Cu2NaKTe2 [P-3m1, trigonal] was studied in r2SCAN meta-GGA, where its electron effective mass m* equals 0.14 m_e. Within mBJ, RbAgCdSe2 [I-4m2] is found to have an electron effective mass m* of 0.28 m_e. Within HSE06 hybrid DFT, TiZrSi2O8 [Pmma, orthorhombic] (SL with (m, n) = (2, 2)) is found to have an electron effective mass m* of 2.81 m_e. Within MS-PBEl, CdAgCsSe2 [I-4m2, tetragonal] is found to have an electron effective mass m* of 0.21 m_e.